Calculated properties

formula  space group  case  theory  result
CuSn4  -  (110) film, ca. 8 Å thick, outermost tin exchanged for indium  PBEsol  ⟨d_NN⟩ 2.670 Å; z_max − z_min of the atomic positions 7.525 Å; distance from a substituent to the closest unsubstituted atom of the slab 2.776 Å
Y2ScGaN4  Cm  (010) surface, thickness t = 6.5 Å  PBEsol  ⟨d_NN⟩ 2.012 Å; geometric slab thickness excluding atomic radii 6.630 Å; smallest interatomic separation 1.866 Å